Simulation summary

At the DFT-HSE06 level, the Ta_Pt defect in PtSnNbS6 [P3m1] (1 of 4 replaced) shows a D(E) averaged from about 0.4 eV below to about 0.4 eV above EF of 0.266 states/eV per atom.

At the vdW-DF-cx level, the (001) facet of AuTi2 [I4/mmm] (11.1 Å thick layer) shows a surface energy σ of 3.02 J/m2.